{"formula": "trigonal Al₂PSb", "sg": "P3m1, no. 156", "case": "(112̄0) face, slab thickness = 6.1 Å", "xc": "PBE+D3(BJ)", "calculated minimum direct band gap [eV]": 0.828}
{"formula": "trigonal GaAl₂P₃", "sg": "P3m1, no. 156", "xc": "PBE", "cell volume per atom [Å³/atom]": 20.9}